| Formula | Symmetry | Theory | Result |
|---|---|---|---|
| AgB3O5 | P21212 | HSE06 | volume per atom 10.1 A^3/atom |
| GdBO3 | Pnma | r2SCAN | formation energy per atom -3.28 eV per atom |